SrSbO₂Cl (Cmcm, #63) by DFT-PBEsol => calculated largest energy gap near the Fermi level 3.089 eV, calculated HOMO-LUMO energy gap ΔEHL 3.089 eV
NbK₇As₄ (Pmn2₁, #31), Ca_K (3-fold site), 1/14 substitution by PET-OMat-S (machine-learned potential) => substitution energy E_sub -0.3 eV
ZnCd₂Te₃ (Cc, #9), (010) facet, film thickness 6.7 Å by DFT-HSE06 => specific surface energy 0.3 J m-2
ScRhSi3 (Cmmm), (100) surface, 5.9 Å film by PET-OMAD-S (machine-learned potential) => specific surface energy 1.6 J m-2
SnMnTl₂Cl₆ (R-3, #148), (11-20) facet, film thickness 3.7 Å by DFT-HSE06 (remark: not the ground state) => electron affinity χ 3.7 eV
Bi₂RhY (P4/nmm, #129), (100) facet, film thickness 6.8 Å by DFT-HSE06 (remark: doubtful: it includes the strain energy of another functional's geometry) => specific surface energy 0.7 J m-2
Al₂CaTe₄ (P4/nbm, #125) by DFT-PBEsol => formation energy from the elements -0.8 eV/atom
WSTe, Sb substituting for Te in a sheet, 1 in 12 by DFT-PBEsol (remark: doubtful) => work function φ 4.9 eV
MgScHfFe (P4mm) by r²SCAN+rVV10 => D(E) averaged from about 0.2 eV below to about 0.2 eV above EF 0.670 states/eV per atom, Fermi-surface average of vF 3.808 10⁵ m/s
AgKCsSb (P2₁/m, #11) by DFT-r2SCAN => calculated largest energy gap near the Fermi level 1.244 eV, calculated HOMO-LUMO energy gap ΔEHL 1.244 eV
BaCaTa2O6 (P4/mmm) by r²SCAN+rVV10 => D(E) averaged from about 0.4 eV below to about 0.4 eV above EF 0.242 states/eV per atom
CoPt2Cu4 (Immm) by r²SCAN+rVV10 => net magnetization 0.3 μ_B/atom